Relaxed structures from a DFT study of Cl on C's site at the C core of the basal 90° Shockley partial in SiC (P63mc)

They can include metastable forms and reference structures, such as a clean host or a free molecule. Learned potentials proposed many of the starting structures, and made any amorphous part.

The defect in the dipole's cell (C447ClSi448, net moment 1 μB), relaxed in r2SCAN:
896
Lattice="19.5527 -20.1928 -1.5565 17.7566 20.1928 1.5522 0 0 12.3107" pbc="T T T"
Si 8.882 -2.693 -0.06
C 17.575 -17.964 -0.015
Si 19.366 -17.341 -0.01
C 19.453 -15.448 -0.011
Si 15.938 -14.792 -0.011
Si 21.242 -14.825 -0.012
C 15.969 -12.902 -0.011
C 21.283 -12.922 -0.013
Si 14.206 -12.27 -0.011
Si 19.512 -12.287 -0.012
Si 24.855 -12.315 -0.02
C 14.203 -10.396 -0.011
C 19.52 -10.395 -0.012
C 24.866 -10.403 -0.014
Si 12.429 -9.783 -0.012
Si 17.742 -9.763 -0.011
Si 23.085 -9.758 -0.012
Si 28.433 -9.764 -0.016
C 12.409 -7.907 -0.016
C 17.721 -7.871 -0.011
C 23.076 -7.847 -0.01
C 28.441 -7.834 -0.009
Si 8.882 -7.344 -0.028
Si 14.17 -7.272 -0.012
Si 19.49 -7.24 -0.011
Si 24.858 -7.201 -0.009
Si 30.232 -7.208 -0.017
C 8.883 -5.475 -0.045
C 14.126 -5.396 -0.01
C 19.438 -5.351 -0.01
C 24.83 -5.288 -0.004
C 30.257 -5.29 -0.021
Si 10.66 -4.865 -0.023
Si 5.401 -4.816 -0.011
Si 15.873 -4.741 -0.01
Si 21.203 -4.707 -0.011
Si 32.077 -4.69 -0.011
Si 26.618 -4.62 0.03
C 10.639 -2.995 -0.02
C 5.488 -2.924 -0.004
C 15.77 -2.852 -0.005
C 21.091 -2.811 -0.014
C 32.158 -2.784 -0.016
Si 3.78 -2.242 0.015
Si 13.979 -2.238 -0.013
Si 19.271 -2.197 -0.01
Si 24.644 -2.117 0.01
Si 30.371 -2.108 -0.029
C 13.786 -0.356 0.025
C 19.067 -0.312 -0.008
C 36.003 -0.304 -0.005
C 26.565 -2.685 0.09
C 4.056 -0.353 0.063
Si 5.942 0.226 0.09
Si 27.172 0.539 0.369
Si 25.083 0.535 1.401
C 20.226 -17.981 1.531
Si 22.035 -17.363 1.534
C 22.118 -15.467 1.528
C 16.805 -15.43 1.527
Si 23.919 -14.853 1.521
Si 18.583 -14.807 1.527
C 13.326 -12.878 1.529
C 18.622 -12.911 1.527
C 23.954 -12.942 1.521
Si 16.856 -12.278 1.527
Si 22.178 -12.296 1.525
C 11.549 -10.405 1.528
C 16.859 -10.395 1.527
C 22.191 -10.396 1.527
C 27.539 -10.412 1.522
Si 9.772 -9.803 1.527
Si 15.084 -9.771 1.527
Si 20.408 -9.762 1.527
Si 25.76 -9.757 1.525
C 9.762 -7.935 1.518
C 15.062 -7.888 1.526
C 20.392 -7.862 1.528
C 25.761 -7.835 1.529
Si 11.528 -7.315 1.527
Si 16.824 -7.252 1.527
Si 22.168 -7.227 1.528
Si 27.548 -7.19 1.534
C 6.234 -5.477 1.531
C 11.503 -5.447 1.53
C 16.772 -5.368 1.528
C 22.12 -5.332 1.529
C 27.556 -5.27 1.546
Si 8.002 -4.934 1.516
Si 13.242 -4.773 1.528
Si 18.528 -4.724 1.528
Si 23.893 -4.677 1.532
Si 29.382 -4.657 1.532
C 8.022 -3.097 1.476
C 2.879 -2.874 1.546
C 13.155 -2.881 1.536
C 18.416 -2.832 1.529
C 23.779 -2.783 1.534
C 29.452 -2.76 1.533
Si 11.383 -2.29 1.54
Si 16.612 -2.212 1.532
Si 21.943 -2.175 1.529
Si 33.11 -2.173 1.527
C 1.339 -0.319 1.548
C 16.406 -0.327 1.55
C 21.701 -0.293 1.527
C 33.353 -0.28 1.5
Si 19.903 0.328 1.534
Si 35.153 0.337 1.523
Si 29.924 0.395 1.524
C 8.982 2.123 1.497
C 3.353 2.189 1.55
C 14.392 2.182 1.543
C 19.733 2.221 1.536
C 24.915 2.387 1.55
Si 5.183 2.785 1.546
Si 10.788 2.785 1.517
Si 16.163 2.823 1.538
Si 21.475 2.865 1.536
Si 31.856 2.896 1.544
C 5.252 4.688 1.536
C 10.697 4.671 1.532
C 16.074 4.714 1.538
C 21.401 4.75 1.543
C 31.921 4.783 1.544
Si 7.061 5.296 1.51
Si 12.481 5.322 1.534
Si 17.844 5.355 1.54
Si 28.428 5.461 1.549
C 7.08 7.221 1.526
C 12.448 7.229 1.539
C 17.801 7.251 1.542
C 23.121 7.283 1.548
C 28.427 7.326 1.544
Si 10.657 7.851 1.535
Si 16.015 7.87 1.541
Si 21.343 7.885 1.544
C 10.658 9.769 1.541
C 16.007 9.765 1.543
C 21.327 9.763 1.544
C 26.644 9.781 1.542
Si 14.228 10.401 1.543
Si 19.556 10.394 1.544
Si 24.868 10.385 1.543
C 14.248 12.308 1.547
C 19.567 12.286 1.546
C 24.865 12.256 1.541
Si 16.036 12.928 1.547
Si 21.342 12.895 1.546
C 21.383 14.779 1.549
Si 6.342 -2.367 1.565
Si 27.66 -2.093 1.607
C 11.168 -0.394 1.6
Si 3.149 0.298 1.563
Si 14.583 0.288 1.563
C 30.082 2.29 1.558
Si 26.665 2.993 1.601
C 26.668 4.849 1.574
Si 23.151 5.404 1.551
Si 26.652 7.918 1.55
C 16.09 14.823 1.55
Si 17.884 15.448 1.552
C 17.996 17.344 1.557
Si 16.248 17.994 1.553
C 28.155 -0.239 1.737
Si 9.45 0.323 1.707
C 6.728 -0.536 1.811
C 8.228 -0.564 2.659
Si 8.793 -2.381 2.986
Si 24.686 -2.121 3.042
C 24.418 -0.237 2.998
C 30.816 -0.249 3.014
Si 22.563 0.36 3.044
Si 7.926 2.747 3.018
C 7.952 4.653 3.042
C 17.57 -17.964 3.065
Si 19.362 -17.341 3.068
C 19.451 -15.448 3.066
Si 15.949 -14.779 3.067
Si 21.24 -14.823 3.066
C 15.977 -12.894 3.067
C 21.282 -12.921 3.064
Si 14.209 -12.273 3.069
Si 19.51 -12.287 3.066
Si 24.853 -12.311 3.059
C 14.206 -10.399 3.067
C 19.52 -10.395 3.067
C 24.866 -10.4 3.064
Si 12.431 -9.789 3.066
Si 17.741 -9.764 3.067
Si 23.084 -9.757 3.065
Si 28.432 -9.762 3.065
C 12.415 -7.918 3.061
C 17.719 -7.872 3.066
C 23.076 -7.847 3.067
C 28.44 -7.833 3.074
Si 8.882 -7.355 3.064
Si 14.173 -7.277 3.063
Si 19.489 -7.241 3.067
Si 24.858 -7.201 3.068
Si 30.232 -7.208 3.075
C 8.877 -5.5 3.055
C 14.131 -5.399 3.062
C 19.436 -5.352 3.067
C 24.833 -5.291 3.068
C 30.259 -5.29 3.084
Si 5.391 -4.829 3.082
Si 10.614 -4.834 3.06
Si 15.875 -4.742 3.067
Si 21.201 -4.708 3.067
Si 32.083 -4.698 3.074
Si 26.622 -4.623 3.075
C 5.47 -2.952 3.098
C 10.563 -2.938 3.067
C 15.773 -2.85 3.071
C 21.085 -2.816 3.067
C 32.178 -2.803 3.079
C 26.573 -2.69 3.078
Si 3.763 -2.251 3.091
Si 13.984 -2.244 3.079
Si 19.269 -2.198 3.068
Si 30.409 -2.112 3.07
C 3.952 -0.353 3.114
C 13.73 -0.361 3.132
C 19.059 -0.314 3.066
C 35.99 -0.302 3.072
Si 0.491 0.321 3.088
Si 17.261 0.313 3.075
Si 32.558 0.362 3.052
C 6.062 2.131 3.079
C 11.679 2.127 3.089
C 17.081 2.207 3.074
C 22.361 2.247 3.077
C 32.708 2.256 3.076
C 27.528 2.379 3.148
Si 13.473 2.789 3.084
Si 18.834 2.844 3.073
Si 24.076 2.93 3.099
Si 34.482 2.872 3.076
Si 29.277 3.001 3.093
C 13.385 4.686 3.077
C 18.747 4.731 3.078
C 24.035 4.802 3.1
C 29.301 4.854 3.083
Si 9.763 5.284 3.068
Si 15.165 5.338 3.079
Si 20.505 5.373 3.081
Si 25.786 5.446 3.107
Si 31.071 5.44 3.082
C 9.759 7.209 3.075
C 15.125 7.24 3.08
C 20.466 7.262 3.083
C 25.772 7.313 3.093
Si 7.978 7.86 3.07
Si 13.336 7.861 3.08
Si 18.685 7.877 3.081
Si 23.995 7.903 3.087
Si 29.311 7.923 3.084
C 13.332 9.767 3.083
C 18.671 9.764 3.082
C 23.983 9.771 3.082
Si 11.552 10.417 3.081
Si 16.897 10.398 3.082
Si 22.207 10.385 3.083
C 11.566 12.342 3.085
C 16.915 12.296 3.085
C 22.207 12.262 3.084
Si 13.363 12.95 3.084
Si 18.694 12.916 3.086
Si 23.978 12.852 3.082
C 18.746 14.805 3.089
C 13.407 14.85 3.086
Si 20.529 15.424 3.09
Si 15.215 15.466 3.088
C 15.32 17.365 3.089
Si 18.901 17.977 3.096
Si 5.742 0.239 3.17
Si 11.883 0.227 3.188
Si 27.876 0.565 3.442
Si 8.275 0.209 4.404
C 8.035 -3.02 4.548
Si 29.968 0.542 4.472
C 8.78 2.078 4.529
C 20.222 -17.979 4.606
Si 22.028 -17.359 4.611
C 22.116 -15.464 4.604
C 16.803 -15.433 4.606
Si 18.583 -14.809 4.607
Si 23.915 -14.847 4.599
C 13.324 -12.887 4.608
C 18.623 -12.912 4.606
C 23.952 -12.938 4.599
Si 16.857 -12.279 4.607
Si 22.177 -12.295 4.603
C 11.551 -10.407 4.606
C 16.859 -10.395 4.607
C 22.19 -10.395 4.604
C 27.538 -10.411 4.601
Si 9.775 -9.811 4.606
Si 15.084 -9.77 4.606
Si 20.409 -9.76 4.605
Si 25.76 -9.756 4.604
C 9.767 -7.949 4.598
C 15.061 -7.886 4.604
C 20.393 -7.86 4.605
C 25.76 -7.832 4.607
Si 11.528 -7.321 4.596
Si 16.824 -7.253 4.605
Si 22.17 -7.224 4.606
Si 27.543 -7.181 4.613
C 6.247 -5.473 4.609
C 11.506 -5.456 4.588
C 16.773 -5.369 4.606
C 22.127 -5.327 4.606
C 27.534 -5.246 4.625
Si 8.01 -4.88 4.587
Si 13.248 -4.793 4.604
Si 18.528 -4.725 4.606
Si 23.905 -4.67 4.605
Si 29.337 -4.606 4.609
C 2.868 -2.871 4.626
C 13.182 -2.913 4.608
C 18.417 -2.833 4.607
C 23.814 -2.768 4.596
C 29.335 -2.631 4.605
Si 11.416 -2.363 4.631
Si 6.349 -2.308 4.636
Si 16.618 -2.214 4.61
Si 21.956 -2.174 4.598
Si 33.121 -2.174 4.609
C 1.334 -0.319 4.636
C 16.427 -0.328 4.614
C 21.706 -0.293 4.574
C 33.354 -0.282 4.606
Si 14.622 0.291 4.63
Si 19.908 0.328 4.592
Si 35.15 0.338 4.615
Si 25.124 0.386 4.598
C 3.356 2.188 4.634
C 14.415 2.184 4.614
C 19.731 2.221 4.61
C 24.962 2.285 4.631
C 30.141 2.392 4.621
Si 10.692 2.686 4.605
Si 5.189 2.787 4.634
Si 16.177 2.827 4.613
Si 21.47 2.866 4.613
Si 31.891 2.939 4.618
C 10.656 4.62 4.61
C 5.252 4.691 4.618
C 16.081 4.717 4.615
C 21.399 4.751 4.619
C 26.665 4.835 4.65
C 31.941 4.811 4.619
Si 7.058 5.303 4.598
Si 12.458 5.297 4.614
Si 17.848 5.358 4.617
Si 23.145 5.417 4.627
Si 28.428 5.45 4.632
C 7.079 7.226 4.608
C 12.437 7.217 4.616
C 17.803 7.252 4.62
C 23.117 7.291 4.625
C 28.428 7.319 4.625
Si 10.654 7.855 4.614
Si 16.017 7.871 4.619
Si 21.341 7.888 4.623
Si 26.653 7.916 4.628
C 10.657 9.772 4.618
C 16.007 9.766 4.621
C 21.325 9.764 4.623
C 26.644 9.777 4.62
Si 14.229 10.404 4.62
Si 19.554 10.394 4.622
Si 24.867 10.38 4.622
C 24.863 12.249 4.62
C 14.248 12.311 4.623
C 19.565 12.283 4.625
Si 16.036 12.929 4.624
Si 21.338 12.891 4.625
C 16.088 14.824 4.626
C 21.375 14.772 4.629
Si 17.882 15.449 4.628
C 17.992 17.347 4.632
Si 16.243 17.994 4.629
Si 27.381 -2.065 4.673
C 6.531 -0.409 4.73
Si 3.145 0.298 4.663
Si 26.671 2.974 4.675
C 11.036 -0.53 4.813
C 26.898 -0.233 4.799
C 9.497 -0.555 5.52
Si 8.97 -2.386 6.008
C 17.575 -17.965 6.142
Si 19.365 -17.342 6.147
C 19.453 -15.449 6.146
Si 15.939 -14.793 6.145
Si 21.242 -14.824 6.146
C 15.97 -12.903 6.145
C 21.283 -12.922 6.144
Si 14.207 -12.271 6.145
Si 19.512 -12.287 6.144
Si 24.853 -12.313 6.138
C 14.205 -10.398 6.144
C 19.52 -10.395 6.144
C 24.865 -10.401 6.142
Si 12.43 -9.786 6.145
Si 17.742 -9.763 6.144
Si 23.084 -9.757 6.143
Si 28.433 -9.764 6.141
C 12.412 -7.912 6.142
C 17.721 -7.871 6.144
C 23.076 -7.847 6.145
C 28.441 -7.834 6.147
Si 8.881 -7.354 6.133
Si 14.172 -7.277 6.145
Si 19.491 -7.24 6.144
Si 24.858 -7.2 6.147
Si 30.232 -7.208 6.139
C 8.886 -5.505 6.113
C 14.13 -5.401 6.146
C 19.439 -5.351 6.144
C 30.258 -5.29 6.135
Si 10.643 -4.884 6.144
Si 5.391 -4.824 6.143
Si 15.876 -4.745 6.146
Si 21.204 -4.707 6.144
Si 32.077 -4.69 6.144
C 10.651 -3.054 6.148
C 5.457 -2.945 6.144
C 15.78 -2.855 6.149
C 21.093 -2.812 6.14
C 32.158 -2.784 6.139
Si 19.276 -2.197 6.143
Si 30.371 -2.108 6.127
C 19.081 -0.312 6.14
C 24.239 -0.262 6.102
C 35.996 -0.304 6.149
C 30.638 -0.216 6.079
Si 17.275 0.314 6.149
Si 22.497 0.35 6.126
Si 32.491 0.372 6.124
C 11.705 2.124 6.131
C 22.351 2.246 6.149
Si 7.946 2.73 6.11
Si 13.483 2.797 6.144
C 7.955 4.649 6.132
C 13.39 4.691 6.15
Si 9.761 5.284 6.146
Si 7.978 7.862 6.15
C 24.83 -5.288 6.151
Si 26.618 -4.62 6.186
C 26.565 -2.685 6.246
Si 3.761 -2.243 6.169
Si 13.996 -2.249 6.153
Si 24.645 -2.117 6.165
C 13.808 -0.361 6.163
C 3.993 -0.348 6.219
Si 12.01 0.228 6.206
Si 0.48 0.322 6.165
C 6.08 2.143 6.186
C 17.086 2.207 6.152
C 32.696 2.258 6.155
C 27.517 2.355 6.227
Si 18.838 2.843 6.152
Si 24.07 2.934 6.153
Si 29.269 2.949 6.176
Si 34.479 2.869 6.158
C 18.749 4.731 6.156
C 24.032 4.804 6.159
C 29.295 4.822 6.169
Si 15.168 5.341 6.153
Si 20.507 5.373 6.159
Si 25.785 5.444 6.181
Si 31.064 5.428 6.16
C 9.759 7.211 6.151
C 15.127 7.242 6.156
C 20.466 7.262 6.161
C 25.771 7.311 6.169
Si 13.337 7.86 6.154
Si 18.686 7.877 6.16
Si 23.995 7.902 6.165
Si 29.312 7.923 6.161
C 13.334 9.765 6.157
C 18.671 9.764 6.161
C 23.983 9.768 6.162
Si 11.555 10.413 6.159
Si 16.897 10.398 6.161
Si 22.209 10.386 6.162
C 11.572 12.331 6.163
C 16.913 12.296 6.163
C 22.211 12.265 6.162
Si 13.365 12.947 6.164
Si 18.693 12.915 6.164
Si 23.985 12.857 6.161
C 13.412 14.847 6.168
C 18.742 14.805 6.167
Si 20.524 15.425 6.169
Si 15.218 15.465 6.167
C 15.326 17.363 6.169
Si 18.893 17.978 6.176
Si 5.843 0.247 6.277
Si 27.172 0.538 6.525
Si 9.434 0.221 7.313
Si 8.022 -4.867 7.628
C 8.058 -3.018 7.553
Si 25.082 0.535 7.557
C 8.991 2.112 7.565
C 20.226 -17.981 7.69
Si 22.035 -17.364 7.693
C 22.118 -15.468 7.687
C 16.805 -15.431 7.683
Si 23.92 -14.855 7.681
Si 18.583 -14.807 7.683
C 13.327 -12.879 7.684
C 18.623 -12.911 7.683
C 23.954 -12.943 7.68
Si 16.856 -12.279 7.682
Si 22.179 -12.297 7.682
C 11.55 -10.406 7.685
C 16.86 -10.396 7.682
C 22.191 -10.396 7.682
C 27.54 -10.414 7.68
Si 9.773 -9.806 7.684
Si 15.085 -9.772 7.683
Si 20.409 -9.762 7.683
Si 25.761 -9.758 7.681
C 9.765 -7.941 7.676
C 15.063 -7.889 7.682
C 20.392 -7.862 7.684
C 25.762 -7.835 7.685
Si 11.529 -7.317 7.687
Si 16.825 -7.253 7.683
Si 22.168 -7.227 7.684
Si 27.548 -7.19 7.69
C 6.249 -5.459 7.678
C 11.507 -5.457 7.691
C 16.775 -5.37 7.684
C 22.12 -5.332 7.685
C 27.556 -5.27 7.702
Si 13.242 -4.778 7.685
Si 18.53 -4.725 7.683
Si 23.893 -4.677 7.688
Si 29.382 -4.657 7.688
C 2.868 -2.877 7.701
C 13.171 -2.89 7.69
C 18.423 -2.833 7.682
C 23.779 -2.783 7.689
C 29.453 -2.76 7.688
Si 6.344 -2.369 7.671
Si 11.4 -2.299 7.679
Si 16.624 -2.213 7.687
Si 21.944 -2.176 7.685
Si 33.11 -2.174 7.683
C 11.177 -0.414 7.721
C 1.315 -0.319 7.706
C 16.441 -0.328 7.685
C 21.702 -0.293 7.682
C 33.353 -0.28 7.656
Si 3.113 0.301 7.719
Si 14.636 0.291 7.7
Si 19.905 0.328 7.69
Si 35.152 0.337 7.68
Si 29.924 0.395 7.68
C 3.341 2.193 7.706
C 14.408 2.185 7.685
C 19.733 2.221 7.692
C 30.083 2.29 7.714
C 24.914 2.387 7.706
Si 5.171 2.8 7.7
Si 10.778 2.767 7.665
Si 16.171 2.827 7.69
Si 21.475 2.865 7.692
Si 31.857 2.896 7.699
C 5.245 4.699 7.694
C 10.698 4.668 7.68
C 16.079 4.718 7.692
C 21.401 4.75 7.699
C 26.667 4.848 7.729
C 31.921 4.782 7.699
Si 7.056 5.304 7.672
Si 12.479 5.32 7.691
Si 17.846 5.357 7.695
Si 23.151 5.403 7.707
Si 28.428 5.46 7.704
C 7.078 7.226 7.687
C 12.448 7.23 7.693
C 17.802 7.252 7.697
C 23.121 7.282 7.705
C 28.428 7.325 7.7
Si 10.657 7.852 7.692
Si 16.016 7.871 7.697
Si 21.343 7.886 7.701
Si 26.652 7.916 7.707
C 10.658 9.771 7.697
C 16.007 9.765 7.699
C 21.328 9.763 7.701
C 26.644 9.776 7.699
Si 14.228 10.401 7.699
Si 19.555 10.393 7.7
Si 24.867 10.381 7.7
C 24.864 12.248 7.697
C 14.248 12.308 7.702
C 19.565 12.283 7.702
Si 16.035 12.928 7.703
Si 21.339 12.893 7.701
C 16.087 14.822 7.706
C 21.375 14.772 7.703
Si 17.881 15.447 7.707
C 17.99 17.344 7.713
Si 16.244 17.994 7.708
Si 27.66 -2.093 7.762
C 6.646 -0.523 7.828
Si 26.665 2.992 7.757
C 28.155 -0.239 7.893
C 8.143 -0.488 8.418
Si 8.81 -2.273 9.087
Si 7.949 2.706 9.129
C 17.571 -17.964 9.222
Si 19.362 -17.341 9.226
C 19.451 -15.448 9.223
Si 15.949 -14.779 9.223
Si 21.24 -14.824 9.223
C 15.976 -12.894 9.223
C 21.281 -12.922 9.221
Si 14.208 -12.272 9.224
Si 19.51 -12.287 9.222
Si 24.858 -12.319 9.216
C 14.206 -10.399 9.223
C 19.52 -10.396 9.222
C 24.868 -10.405 9.22
Si 12.432 -9.788 9.223
Si 17.742 -9.764 9.222
Si 23.086 -9.759 9.221
Si 28.433 -9.764 9.22
C 12.417 -7.918 9.22
C 17.72 -7.872 9.223
C 23.077 -7.848 9.222
C 28.441 -7.834 9.229
Si 8.881 -7.337 9.207
Si 14.174 -7.275 9.22
Si 19.489 -7.241 9.223
Si 24.859 -7.202 9.223
Si 30.232 -7.208 9.231
C 8.875 -5.475 9.185
C 14.134 -5.401 9.218
C 19.436 -5.352 9.224
C 24.832 -5.292 9.224
C 30.259 -5.291 9.239
Si 5.395 -4.822 9.222
Si 10.612 -4.806 9.206
Si 15.877 -4.741 9.222
Si 21.201 -4.709 9.223
Si 32.083 -4.698 9.23
Si 26.621 -4.623 9.23
C 5.478 -2.948 9.229
C 10.561 -2.92 9.199
C 15.783 -2.852 9.224
C 21.085 -2.817 9.223
C 32.178 -2.803 9.235
C 26.573 -2.69 9.233
Si 3.765 -2.252 9.235
Si 13.996 -2.233 9.229
Si 19.269 -2.199 9.225
Si 24.685 -2.121 9.198
Si 30.409 -2.112 9.226
C 13.807 -0.351 9.219
C 19.06 -0.315 9.223
C 35.989 -0.302 9.233
C 24.416 -0.238 9.154
C 30.816 -0.249 9.171
Si 17.261 0.311 9.231
Si 22.561 0.359 9.202
Si 32.558 0.362 9.208
C 6.063 2.125 9.212
C 11.704 2.132 9.208
C 17.08 2.205 9.23
C 22.36 2.246 9.234
C 32.708 2.256 9.232
Si 13.476 2.791 9.227
Si 18.832 2.843 9.23
Si 34.482 2.872 9.232
Si 29.277 3.001 9.248
C 7.961 4.629 9.188
C 13.393 4.689 9.228
C 18.747 4.731 9.233
C 29.301 4.854 9.239
Si 9.768 5.272 9.219
Si 15.167 5.339 9.233
Si 20.505 5.373 9.237
Si 31.071 5.439 9.238
C 9.76 7.204 9.229
C 15.127 7.242 9.235
C 20.466 7.262 9.239
C 25.771 7.313 9.249
Si 7.981 7.857 9.228
Si 13.336 7.86 9.235
Si 18.685 7.877 9.237
Si 23.995 7.903 9.243
Si 29.312 7.922 9.239
C 13.332 9.767 9.238
C 18.671 9.764 9.239
C 23.983 9.77 9.239
Si 11.553 10.417 9.237
Si 16.897 10.398 9.238
Si 22.21 10.388 9.239
C 11.566 12.341 9.241
C 16.914 12.296 9.241
C 22.213 12.268 9.239
Si 13.363 12.95 9.24
Si 18.693 12.915 9.241
Si 23.986 12.866 9.234
C 18.743 14.804 9.245
C 13.406 14.85 9.241
Si 20.525 15.422 9.244
Si 15.215 15.466 9.244
C 15.32 17.365 9.246
C 3.934 -0.355 9.253
Si 5.721 0.234 9.262
Si 11.953 0.227 9.276
Si 0.488 0.32 9.251
C 27.528 2.379 9.303
Si 24.075 2.93 9.255
C 24.034 4.802 9.256
Si 25.785 5.446 9.264
Si 18.893 17.977 9.252
Si 27.876 0.566 9.597
Si 8.341 0.175 10.155
Si 29.967 0.542 10.628
C 9.764 -7.934 10.748
Si 11.528 -7.309 10.748
C 11.504 -5.44 10.738
Si 8.004 -4.877 10.704
C 8.04 -2.994 10.675
Si 11.407 -2.253 10.732
C 21.702 -0.293 10.732
C 8.816 2.018 10.656
Si 10.709 2.648 10.73
C 20.227 -17.979 10.762
Si 22.036 -17.362 10.765
C 22.119 -15.467 10.759
C 16.803 -15.432 10.762
Si 23.921 -14.857 10.753
Si 18.582 -14.808 10.762
C 13.323 -12.885 10.763
C 18.622 -12.912 10.761
C 23.954 -12.945 10.753
Si 16.856 -12.278 10.762
Si 22.179 -12.298 10.758
C 11.549 -10.404 10.761
C 16.859 -10.394 10.762
C 22.192 -10.397 10.76
C 27.539 -10.416 10.755
Si 9.773 -9.802 10.759
Si 15.084 -9.769 10.761
Si 20.41 -9.761 10.761
Si 25.761 -9.758 10.758
C 15.061 -7.885 10.761
C 20.394 -7.861 10.761
C 25.761 -7.834 10.763
Si 16.824 -7.252 10.761
Si 22.171 -7.224 10.761
Si 27.543 -7.181 10.768
C 6.246 -5.462 10.758
C 16.772 -5.368 10.763
C 22.127 -5.327 10.762
C 27.533 -5.246 10.78
Si 13.249 -4.775 10.753
Si 18.527 -4.725 10.763
Si 23.904 -4.67 10.761
Si 29.336 -4.606 10.764
C 2.882 -2.87 10.782
C 13.172 -2.907 10.756
C 18.416 -2.833 10.764
C 23.813 -2.767 10.752
C 29.335 -2.631 10.76
Si 6.347 -2.293 10.756
Si 16.615 -2.214 10.766
Si 21.954 -2.173 10.755
Si 33.121 -2.174 10.765
Si 27.381 -2.065 10.828
C 11.273 -0.458 10.773
C 6.577 -0.408 10.764
C 1.348 -0.32 10.797
C 16.422 -0.329 10.773
C 33.354 -0.282 10.763
Si 3.168 0.293 10.818
Si 14.606 0.285 10.775
Si 19.901 0.327 10.752
Si 35.151 0.338 10.774
Si 25.123 0.387 10.754
C 3.367 2.183 10.79
C 14.406 2.183 10.769
C 19.727 2.22 10.767
C 24.962 2.285 10.787
C 30.141 2.392 10.777
Si 5.207 2.769 10.78
Si 16.168 2.823 10.769
Si 21.468 2.865 10.77
Si 31.89 2.939 10.773
Si 26.671 2.974 10.831
C 10.662 4.603 10.757
C 5.26 4.676 10.774
C 16.08 4.715 10.771
C 21.398 4.751 10.775
C 26.665 4.835 10.805
C 31.94 4.811 10.775
Si 7.071 5.276 10.75
Si 12.459 5.29 10.765
Si 17.846 5.356 10.773
Si 23.144 5.417 10.783
Si 28.428 5.45 10.788
C 7.084 7.209 10.764
C 12.438 7.213 10.771
C 17.803 7.252 10.775
C 23.117 7.291 10.782
C 28.427 7.319 10.78
Si 10.655 7.85 10.768
Si 16.017 7.871 10.774
Si 21.341 7.889 10.778
Si 26.653 7.917 10.785
C 10.658 9.769 10.774
C 16.007 9.766 10.776
C 21.326 9.766 10.778
C 26.644 9.778 10.777
Si 14.229 10.404 10.776
Si 19.555 10.395 10.778
Si 24.868 10.385 10.776
C 14.248 12.311 10.779
C 19.566 12.284 10.78
C 24.865 12.256 10.773
Si 16.036 12.929 10.78
Si 21.34 12.894 10.778
C 16.088 14.824 10.782
C 21.378 14.774 10.781
Si 17.883 15.449 10.785
C 17.993 17.347 10.792
Si 16.243 17.994 10.787
C 26.897 -0.233 10.954
Cl 8.875 -0.532 12.225
C 30.638 -0.215 12.234
C 24.239 -0.262 12.257
Si 11.957 0.237 12.283
Si 0.491 0.322 12.323
Si 17.253 0.311 12.313
Si 22.496 0.35 12.281
Si 32.491 0.372 12.28
C 6.108 2.119 12.341
C 11.692 2.136 12.293
C 17.077 2.205 12.311
C 22.351 2.246 12.304
C 32.696 2.258 12.311
Si 7.965 2.673 12.251
Si 13.473 2.792 12.3
Si 18.832 2.841 12.309
Si 24.069 2.934 12.308
Si 29.269 2.949 12.331
Si 34.478 2.87 12.314
C 7.972 4.611 12.288
C 13.39 4.689 12.306
C 18.747 4.729 12.312
C 24.032 4.804 12.314
C 29.294 4.823 12.325
Si 9.769 5.27 12.292
Si 15.166 5.338 12.307
Si 20.505 5.372 12.315
Si 25.785 5.444 12.337
Si 31.064 5.429 12.316
C 9.761 7.202 12.305
C 15.127 7.241 12.311
C 20.465 7.261 12.316
C 25.771 7.312 12.325
Si 7.981 7.856 12.302
Si 13.337 7.859 12.308
Si 18.685 7.877 12.315
Si 23.995 7.904 12.32
Si 29.311 7.925 12.317
C 13.334 9.764 12.312
C 18.671 9.764 12.316
C 23.983 9.772 12.316
Si 11.555 10.412 12.313
Si 16.897 10.398 12.316
Si 22.209 10.388 12.316
C 11.572 12.33 12.318
C 16.915 12.297 12.318
C 22.213 12.268 12.317
Si 13.366 12.947 12.32
Si 18.695 12.917 12.319
Si 23.985 12.863 12.312
C 13.413 14.847 12.323
C 18.746 14.807 12.322
Si 20.53 15.427 12.323
Si 15.218 15.465 12.323
C 15.327 17.363 12.326
Si 18.903 17.978 12.333
C 27.517 2.355 12.382
